RPBE on rescaled r2SCAN geometries predicts that bromine trapped by the aluminum vacancy in Ru$_{2}$Al$_{3}$ (space group I4/mmm) (the lowest of the inequivalent Al sites, Br next to 5 Ru and 5 Al) (remark: not checked against measurements; the small cell strains the interstitial, raising its energy) has a binding energy E$_{b}$ between the vacancy and the Br interstitial (zero-point vibrations omitted, positive if binding is favourable) of 5.58 eV and a Br–vacancy binding energy (relative to interstitial Br, positive for attraction, with r2SCAN ZPE correction) of 5.59 eV.